According to DFT (PBE), a neutral O vacancy defect (next to 2 Ge and 1 Sn) in Ge1 O4 Sn1 in I4_1md (cell size N_atoms = 36) has a mean radial displacement of the defect's first coordination shell (positive outward) of -0.003 angstrom and a maximum host-atom displacement of 0.264 angstrom.
According to DFT (PBE), the (111) surface of Au3Cd in Pm-3m (7.3 Å film) has a vacuum work function of 4.8 eV.
According to DFT (PBEsol), P replacing O (site 1 of 3) in O5 Ta2 in C2/m (x_P = 5%) has a cell parameter a of 8.756 angstrom, a lattice constant b of 6.599 angstrom, a c of 6.281 angstrom, a mean dopant–neighbour distance over the 2 closest atoms of 2.427 angstrom and a per-atom volume change ΔV/V0 of 8.090 %.
At the DFT (PBEsol) level, the (010) surface of BaSbBr in Fdd2 (12.8 Å film) shows a surface energy per unit area of 0.3 J/m2.
According to optB86b-vdW, ThCr2Si2-type LaPd2As2(100) surface (8.7 Å slab) has a density of states N(E) averaged over approximately EF ± 0.2 eV of 0.546 states/eV per atom.
At the PET-OMAD-S (machine-learned potential) level, rocksalt NbC(001) surface in Fm-3m (6.7 Å slab) shows a surface energy per unit area of 1.5 J/m2. Experimentally, NbC (Fm-3m) has a mean surface energy of 2.35 J/m².
According to PBEsol0, N substituting for O (site 2 of 10) in Ta2NbVO10 in Pm (10% N) has a total magnetic moment per cell of 1 μ_B and a maximum local spin moment of 0.545 μ_B.
At the DFT (PBE) level, a neutral Be vacancy in KBBF (KBe2BO3F2) in R32 (36-atom cell) shows a mean radial displacement of the defect's first coordination shell (positive outward) of 0.162 angstrom and a maximum host-atom displacement of 0.397 angstrom.
At the DFT (PBEsol) level, In1 O7 Si2 Y1 in C2 shows a crystallographic density Dx of 4.503 g/cc, a mean nearest-neighbour (NN) spacing of 1.737 angstrom, a cell parameter a of 6.752 angstrom, a lattice constant b of 8.779 angstrom, a c of 4.723 angstrom and an angle β between the conventional lattice vectors a and c of 101.6 °.
According to SCAN, a neutral P vacancy defect (site 2 of 2) in Mg1 O8 P2 Si1 in Amm2 (24-atom cell, μi = μi(pure element)) (remark: doubtful: it includes the strain energy of another functional's geometry) has an energy of formation of 12.9 eV.
According to HSE03, In1 N4 Sc1 Y2(010) surface in C2/m (8.4 Å slab) has a computed smallest direct gap of 1.091 eV.
At the RPBE level, a neutral Mo vacancy defect in Mo1 Si6 W2 in C222 (36-atom cell, μi = μi(pure element)) (remark: doubtful: it includes the strain energy of another functional's geometry) shows an energy of formation of 2.3 eV.
At the DFT-LDA level, a neutral Bi vacancy in rhombohedral BiAlO3 in R3c (40-atom cell, from the pure elements) (remark: doubtful: it includes the strain energy of another functional's geometry) shows an energy of formation of 6.0 eV.
At the DFT (PBE) level, Sb replacing Ge (site 2 of 2) in Ge5 N8 Si1 in I-4 (1 of 10 replaced) shows a cell parameter a of 6.912 angstrom, a c of 6.929 angstrom, a mean dopant–neighbour distance over the 4 closest atoms of 2.051 angstrom and a per-atom volume change ΔV/V0 of 3.748 %.
According to DFT (PBE), Ge2 Pb1 Sn1(11-20) surface in R3m (8.9 Å slab) has a mean nearest-neighbour (NN) spacing of 2.715 angstrom, a slab thickness between the outermost nuclei of 7.600 angstrom and a minimum interatomic distance of 2.670 angstrom.
At the PBE+D3(BJ) level, a neutral Cs vacancy defect in Ca1 Cl3 Cs1 in Cmmm ((110) biaxial strain ε = -1.5% (indexed on the ordered crystal's axes), 30 atoms per cell, elemental reference states) (remark: doubtful: it includes the strain energy of another functional's geometry) shows an energy of formation of 6.0 eV.
At the PET-OMat-S (machine-learned potential) level, a Mg substitutional in Cu in Fm-3m (1 of 27 replaced) shows a substitution energy E_sub of -0.1 eV.
According to r2SCAN+D3(BJ), P replacing Se (next to 3 Hf) in Hf1 Se4 Ta1 in P-3m1 (1 of 16 replaced) has a density of states N(E) averaged over approximately EF ± 0.4 eV of 0.341 states/eV per atom.
According to r2SCAN meta-GGA, Al5 Ga1 N6 in P31m has a hole eff. mass (directional harmonic avg.) of 0.704 m_0.
At the DFT (PBE) level, N replacing O in rocksalt MgO (1 of 27 replaced) shows a substitution energy E_sub of 6.0 eV.
According to MACE-MPA-0 (machine-learned potential), a neutral Tm vacancy defect in Rb1 S2 Tm1 in R-3m (28-atom cell, μi = μi(pure element)) has an energy of formation of 9.1 eV.
According to WC, B27 TiSi(001) surface (10.0 Å slab) (remark: doubtful: it includes the strain energy of another functional's geometry) has a surface energy per unit area of 2.6 J/m2.
At the DFT (PBEsol) level, a neutral Ga vacancy (site 3 of 4) in InGa4P5 in Cm (30-atom cell) shows a maximum local spin moment of 0.120 μ_B.
At the r2SCAN+rVV10 level, Cs1 In1 Se3(100) surface in P2_1/c (8.0 Å slab) (remark: doubtful: it includes the strain energy of another functional's geometry) shows a surface energy per unit area of 0.2 J/m2.